Calculated properties

Compound, Space group, Method, Volume [Å³ per atom]
InNiRuSc, "F-43m, #216", TPSS, 15.7